Computed values

Compound	Symmetry	Case	Functional	Remark	Isotropic ²⁹Si hyperfine coupling a [MHz]	Axial ²⁹Si hyperfine coupling b (A∥ = a + 2b) [MHz]
4H-silicon carbide	-	H interstitial defect neighboring substitutional Ge on the Si site (Hᵢ–Ge_{Si}), 4H polytype, charge 0, spin 1/2, on the quasi-cubic site of Si, about Cs symmetry, nucleus: Si with 4 C at 1.87 to 1.89 Å, 3.97 Å from the atom with the most spin, mean of 2 alike	PBEsol on HSE06 geometries	this charge is never the stable one; the isotropic part lacks core polarization	-31.2	-2.98
beta-Si3N4	P63/m	interstitial Ti, charge +2, spin 1, about S6 symmetry, nucleus: Si with 4 N at 1.72 to 1.75 Å, 4.54 Å from the atom with the most spin, mean of 6 alike	DD-PBE0 on HSE06 geometries	the isotropic part lacks core polarization	-0.33	-0.14
diamond cubic Si	Fd-3m	N on Si's site next to interstitial O, charge 0, spin 1/2, about C1 symmetry, nucleus: Si with 4 Si at 2.35 to 2.36 Å, 3.74 Å from the atom with the most spin	DFT-HSE06	the isotropic part lacks core polarization	-34.2	-4.09
alpha-quartz silica	P3₂21	H interstitial defect neighboring a F interstitial defect (Hᵢ–Fᵢ), charge +1, spin 1/2, about C1 symmetry, nucleus: Si with 4 O at 1.60 to 1.81 Å and 1 F at 1.63 Å, 1.81 Å from the atom with the most spin	PBEsol on HSE06 geometries	HSE06, which gave the structure, may spread the hole too far; the isotropic part lacks core polarization	18.2	-0.91